Simulation summary

[rev-vdW-DF2] the reaction CH3CH2OH* → CH3CH2O* + H* on Mo(110) precovered with 10.7 O per nm², 1.12 nm² cell (remark: this method missed its lab check on clean surfaces' barriers; the layer has a lower arrangement that the search missed; any barrier to entering the layer is left out): energy of the activated complex relative to the reactant in the gas phase = -0.49 eV
[optB88-vdW//rev-vdW-DF2] CH₃CH₂I(ads) → C₂H₅(ads) + I(ads) on chd-precovered (1.9 nm⁻²) Ru(0001), 1.59 nm² cell, chd: 1,3-cyclohexadiene (remark: the same calculation in rev-vdW-DF2 missed its lab check on clean surfaces' barriers; any barrier to entering the layer is left out; further bonds break past the saddle): energy of the activated complex relative to the reactant in the gas phase = -1.17 eV